First-principles data

ScInS$_3$, isolated sheet; HSEsol; CBM depth below vacuum 5.66 eV
bismuth sulphide (Bi$_2$S$_3$), isolated sheet, -2% in-plane biaxial strain; WC; CBM depth below vacuum 5.34 eV
indium(II) selenide (InSe), isolated sheet; LAK; CBM depth below vacuum 4.21 eV
SnPt2S6, sheet; GGA-PBE; CBM depth below vacuum 4.69 eV
MoWS$_4$, isolated sheet, +4% in-plane biaxial strain; LDA; CBM depth below vacuum 4.80 eV
Sb$_2$SSeI$_2$, isolated sheet, +3% in-plane biaxial strain; PBE+D3(BJ); CBM depth below vacuum 4.47 eV
IrCoCl$_6$, isolated sheet; GGA-PBE; CBM depth below vacuum 5.32 eV
GeBi$_2$Te$_4$, isolated sheet, +2% in-plane biaxial strain; r²SCAN (remark: doubtful); CBM depth below vacuum 5.01 eV
Ti$_2$N$_2$FBr, isolated sheet, +1% in-plane biaxial strain; GGA-PBEsol (remark: doubtful); CBM depth below vacuum 6.05 eV
germanium(II) selenide (GeSe), isolated sheet; rev-vdW-DF2; CBM depth below vacuum 3.49 eV
Al4TeSeS2, sheet; r²SCAN (remark: doubtful); CBM depth below vacuum 3.80 eV
gallium monotelluride (GaTe), isolated sheet, with the lattice vectors of GaSe; GGA-PBEsol; CBM depth below vacuum 3.66 eV
WS2, sheet, -1% biaxial strain in its plane; GGA-PBE; CBM depth below vacuum 3.68 eV
Ge2SSe, sheet; GGA-PBEsol; CBM depth below vacuum 3.36 eV
InGaS2, sheet, on the lattice of InGaSe2; r²SCAN (remark: doubtful); CBM depth below vacuum 4.92 eV
Sc$_2$SeTe$_2$, isolated sheet, uniaxial strain ε$_{yy}$ = -1.2%, y in-plane and ⊥ shortest lattice vector; GGA-PBE (remark: doubtful); CBM depth below vacuum 4.70 eV